{"compound": "YPO", "space_group": "Pnma", "method": "HSE", "calculated E_g [eV]": 0.0}
{"compound": "K2Au(IO3)5", "space_group": "Cmc21", "method": "HSE", "calculated minimum direct energy gap [eV]": 3.44, "calculated E_g (with SOC) [eV]": 3.39, "calculated smallest direct gap including spin–orbit coupling (SOC) [eV]": 3.47}
{"compound": "Tl2PdPt3S6", "space_group": "P-3m1", "method": "r²SCAN", "Bader volume averaged over Tl sites [Å^3]": 27.4, "Bader volume averaged over Pd sites [Å^3]": 14.8, "Bader volume averaged over Pt sites [Å^3]": 18.8, "Bader volume averaged over S sites [Å^3]": 22.6}
{"compound": "Zr2CuSb3", "space_group": "P-4m2", "method": "r²SCAN", "Bader volume averaged over Zr sites [Å^3]": 15.4, "Bader volume averaged over Cu sites [Å^3]": 16.5, "Bader volume averaged over Sb sites [Å^3]": 28.6}
{"compound": "LiCu2O3", "space_group": "Pmmn", "method": "r²SCAN", "Bader partial charge averaged over Li sites [e]": 0.90, "Bader partial charge averaged over Cu sites [e]": 1.20, "Bader partial charge averaged over O sites [e]": -1.10}
{"compound": "C12H8FeN10", "space_group": "C2/m", "method": "r2SCAN+rVV10", "density-of-states mass of conduction electrons [mₑ]": 6.8, "N_C (300 K) [cm^-3]": 4.4e+20, "gap to the next-higher conduction band [eV]": 0.18, "effective mass of holes [mₑ]": 2.0, "valence band DOS mass [mₑ]": 5.4, "N_V (300 K) [cm^-3]": 3.1e+20}
{"compound": "Am4NiCu3", "space_group": "Pm", "method": "r²SCAN", "average volume per atom [Å3/atom]": 22}
{"compound": "NiPtO4", "space_group": "Cmmm", "method": "r2SCAN+U", "formation enthalpy [eV/atom]": -0.7}